Simulation summary

compound; space group; system; theory; result
PuIr₃B₂; P6/mmm; -; DFT-PBEsol; "density ρ 17.69 g/cm^3; avg. NN distance r_NN 2.293 Å; cell parameter a 5.619 Å; unit cell dimension c 2.892 Å; mean bond length at the Ir site for 4-fold coordination 2.173 Å"
TaAlSi; P2₁/m; (4+4) SL; DFT (r2SCAN); electronic density of states near the Fermi level (within about 0.4 eV) 0.337 states/eV per atom
Pt₃PdCoNiSi₃Ge₃; P1; (2+2) SL; MACE-MPA-0 (machine-learned potential); average volume per atom 14.4 Å³/atom
ZnGa₂Se₂S₂; P-42m; (2+2) SL; hybrid DFT (HSE06); average volume per atom 22.5 Å³/atom